Within DFT (LDA), NiAs-type NiBi is found to have a volume of 18.6 Å³/atom.
The (10-10) surface of NiAs-type CrSb (P63/mmc) (3.5 Å film) was studied in DFT (PBE), where its mean distance to the nearest neighbour equals 2.678 Å, its distance between the film's outermost nuclei equals 1.992 Å and its shortest distance between two atoms equals 2.678 Å.